Computed values

| formula | symmetry | case | functional | remark | result |
|---|---|---|---|---|---|
| an O vacancy in a stack of orthorhombic Hf0.5Zr0.5O2 between W(001) electrodes with 6.0 more O per nm² | - | 7.1 Å from the electrode's outer plane at interface 1, in the orthorhombic Hf0.5Zr0.5O2, at a site bonded to 1 Hf + 2 Zr, 7.5×10¹³ per cm² | DFT (r2SCAN) | one site in one model; only metastable here | defect charge state q at the Fermi level of the electrode 1 e; number of electrons the electrode gains from the defect, from Bader analysis 0.38; shortest Hf-Zr distance across the vacancy 3.60 Å |
| sapphire (Al2O3) | - | Fe interstitial defect, charge +3, spin 1/2, about Ci symmetry, nucleus: Fe with 6 O at 1.88 to 1.89 Å and 2 Al at 2.27 Å, part of the defect and with the most spin | PBEsol on HSE06 geometries | transition-metal guests' couplings missed their lab check; the orbital term is left out, and may be large | isotropic component of the ⁵⁷Fe A tensor -14.6 MHz; ⁵⁷Fe dipolar hyperfine parameter A_dip (A∥ = A_iso + 2A_dip) 17.9 MHz |
| Cl atom loss from gas-phase MoSCl3⁻ to give MoSCl2⁻ | - | - | ωB97M-V//ωB97X-D3(BJ) | not checked against measurements | E_diss at 0 K 3.97 eV |
| amorphous In-Ga-Zn oxide (In:Ga:Zn = 2:1:1) | - | Ga atom (bonded to 6 O; 2.32 Å from the defect) at an O vacancy holding two H (charge +2; as one H on metal and a hydroxyl; the missing O was bonded to 4 In; nearest metals In at 2.0 Å, In at 2.3 Å, In at 2.4 Å, In at 2.7 Å and In at 3.6 Å) | DFT (r2SCAN) | such values missed their lab check; a learned potential made the glass | ⁷¹Ga quadrupole coupling C_Q (eQV_zz/h) -10.2 MHz; asymmetry η_Q of the quadrupole coupling tensor 0.51 |
| gas-phase reaction MoCpH(CO)3 + NH3 → MoH(NH2)(CO)3 + CpH | - | - | ωB97M(2)//PBE0-D3(BJ) | not checked against measurements; the saddle lies below the separated products; the barrier from the reactants' complex may be much higher | ΔH‡ (298 K), one step, relative to separated reactants 215.0 kJ/mol |
| gas-phase ligand exchange Cu(iPr-amd) + SiH3N(CH3)2 → Cu(N(CH3)2) + SiH3N(C(CH3)(NCH(CH3)2))(CH(CH3)2) | - | iPr-amd: N,N'-diisopropylacetamidinate | transition-state theory with Eckart tunneling on PW6B95-D3(BJ)//ωB97X-D3(BJ) | not checked against measurements; in ωB97M-V at 300 °C it's limited by the products' separation, so only an upper bound; overstated, as the saddle lies below the reactants | log10 of the bimolecular rate constant in cm³/(molecule·s) at 100 °C (high-pressure limit) -21.3; log10 of the bimolecular rate constant in cm³/(molecule·s) at 200 °C (high-pressure limit) -18.9; log10 of the bimolecular rate constant in cm³/(molecule·s) at 300 °C (high-pressure limit) -17.2; log10 of the bimolecular rate constant in cm³/(molecule·s) at 400 °C (high-pressure limit) -16.1 |
| Ir | Fm-3m | interstitial O | DFT (r2SCAN) | - | point-defect relaxation volume from a 216-site supercell calculation 12.0 Å3; separation between the defect atom and its nearest Ir neighbour 1.94 Å; Bader charge of the O defect atom -0.95 e |
| clean Mo(110) surface | - | reaction [C4H9S]* + GaCl3 → Cl* + [C4H9S]GaCl2* at a full inhibitor layer of butanethiol (bound by BuSH → C4H9S* + ½ H2; 5.9 per nm²), A = 1.54 nm² per cell | r²SCAN+rVV10 | not checked against measurements; the top may be a constrained point on the way into the layer | E_TS relative to the separated reactants 1.25 eV |
| Cu(100) with 1.0 Cl per nm² on its terrace | - | etch step *Cu + *Cl → CuCl(g) (the Cu is an adatom, and takes Cl from the terrace), 1.01 nm² cell | transition-state theory on r²SCAN+rVV10 | not checked against measurements; a higher saddle may lie on the way; the products lie above the transition state | log10[k(25 °C)/s⁻¹] for crossing the barrier 8.9; log10[k(250 °C)/s⁻¹] for crossing the barrier 10.6; log10[k(600 °C)/s⁻¹] for crossing the barrier 11.5 |
| bare W(110) versus hydroxylated monoclinic ZrO2(-111), with 4.5 bridging OH per nm² | - | initial uptake of tetrakis(dimethylamido)hafnium after the inhibitor (dimethylamino)trimethylsilane (100 Pa; a layer with a one-molecule gap in each cell wherever it stays), precursor supplied at 10 Pa | transition-state theory on optB88-vdW//r²SCAN+rVV10 (no better than guessing on published processes) | r2SCAN+rVV10 missed its lab check on sticking probabilities; first steps on ideal surfaces, not a film's selectivity; this approach missed its lab check on selectivity; uptake on W(110) may be too high | log10 uptake rate on W(110) minus log10 uptake rate on ZrO2 at 150 °C 4.7 |
| the aqueous cleavage of the Si-O bond of Si(OSiH3)(OH)2-OSiH3 (a cluster model of SiO2) by water (helped by F⁻) | - | 3 further explicit waters, etchant at 1 mol/L, associative path | ωB97M-V/SMD//B3LYP-D4 | this method missed its lab check | electronic energy of the adduct (third intermediate) referenced to the infinitely separated reactants -17.2 kJ/mol; electronic energy of the fourth transition state (Si–O bond breaking) with respect to the isolated reactants -13.8 kJ/mol; electronic energy of the post-reaction complex with respect to the separated reactants -53.9 kJ/mol |
| pristine TiN(100) against an amorphous SiO2 surface carrying 4.1 OH groups per nm² | - | initial uptake of bis(tert-butylimido)bis(dimethylamido)molybdenum after the inhibitor bis(dimethylamino)dimethylsilane (100 Pa; a layer with a one-molecule gap in each cell wherever it stays), precursor supplied at 10 Pa | transition-state theory on r²SCAN+rVV10 (no better than guessing on published processes) | this method missed its lab check on sticking probabilities; first steps on ideal surfaces, not a film's selectivity; one patch of a glass that a learned potential made; the slab has a lower form; this approach missed its lab check on selectivity; uptake on SiO2 is rough; uptake on TiN(100) may be too high | decimal log of the ratio of uptake rates on TiN(100) and on SiO2 at 150 °C 6.8; decimal log of the ratio of uptake rates on TiN(100) and on SiO2 at 250 °C 7.8; decimal log of the ratio of uptake rates on TiN(100) and on SiO2 at 350 °C 8.5 |
| perovskite SrTiO3 with 1 Ba for Sr in 4 formula units | - | (001) film at -2% biaxial strain, space group Cmm2, pseudocubic axes a ≤ b, single domain at 0 K and fixed strain | DFT (PBEsol) | the same calculation in r2SCAN+rVV10 missed its lab check; for one orientation of the dopants; the cell is polar, so this may be a frozen ferroelectric's response; omits the quantum motion that keeps real SrTiO3 non-polar | average total (electronic + ionic) dielectric constant 103; static k value in the film thickness direction 49.2; static ε_r (E ∥ a) 113; static dielectric constant along b 146; static permittivity ε_c 49.2 |
| the reaction Ti(C2H5)(CH3)Cl2* + H* → Ti(CH3)Cl2* + C2H6* on Al-terminated Al3Ti(110) | - | - | rev-vdW-DF2 | this method missed its lab check | E_act vs. separately adsorbed reactants 0.84 eV |
| bare Ru(0001) | - | reaction Ta(NtBu)(NMe2)3 → Ta(NMe2)3* + NtBu* (Ta(NtBu)(NMe2)3 = (tert-butylimido)tris(dimethylamido)tantalum), 1.01 nm² cell, gas at 10 Pa | transition-state theory on r²SCAN+rVV10 | this method missed its lab check on sticking probabilities; crowded by its periodic images; with estimated vibrations | log₁₀ of the Arrhenius prefactor for the surface reaction starting from the adsorbed state, in s⁻¹, at 250 °C 13.1; log10 of the rate constant from the adsorbed state in s⁻¹ at 250 °C 5.6 |
| the gas-phase reaction PH2(SMe) → PH2 + SMe | - | - | a collision-limit estimate on ωB97M-V//PBE0-D3(BJ) | not checked against measurements | log10 of an upper bound on the high-pressure rate constant in s⁻¹ at 200 °C -11.7; log10 of an upper bound on the high-pressure rate constant in s⁻¹ at 300 °C -6.6; log10 of an upper bound on the high-pressure rate constant in s⁻¹ at 400 °C -2.9 |